We ran PBEsol on trigonal Ti2Ru (P-3m1, #164) and found that its bulk modulus B is 181 GPa.